Calculated properties

Within r2SCAN+rVV10, Li29MgZnO(CN2)15(NH2) (P1) is found to have a depth of the self-trapped hole's level of 1.63 eV and a hole self-trapping energy of 0.79 eV.